trigonal TiWNi2Zn2 (space group P-3m1, trigonal) by r2SCAN => product of resistivity and electron mean free path along the c direction 13.22 10⁻¹⁶ Ω m²
tetragonal YRhAu2 (space group P4/mmm, tetragonal) by PET-OMAD-S (machine-learned potential) => heat of formation -0.69 eV atom⁻¹
PdAuCuZn (space group Pmmm) by PBEsol => volume per atom 14.0 A^3/atom
ZrSSe (space group P63mc) by LDA => heat of formation -1.53 eV atom⁻¹
trigonal TaSi2C3 (space group P3m1, trigonal) by r2SCAN => bulk modulus 216 GPa
rhombohedral MgB2GeO6 (space group R-3, rhombohedral) by LDA => bulk modulus 174 GPa
orthorhombic Ga3AsBi2 (space group Cmc21, orthorhombic) by r2SCAN (remark: metallic, and in good metals electrons carry most of the heat; the lattice part leaves out scattering by electrons, so may be too high) => softest optical mode frequency at q = 0 (negative if unstable) 30.22 cm-1, average lattice thermal conductivity at room temperature 8.833 W m⁻¹ K⁻¹, κl,avg (300 K, no isotope scattering) 8.878 W m⁻¹ K⁻¹
monoclinic Lu2Ti2O7 (lutetium titanate) (space group C2/m, monoclinic) by PBEsol+DMFT => maximum dynamically screened moment of a d shell in the paramagnetic state 0.000 μ_B, maximum instantaneous local moment of a d shell 1.195 μ_B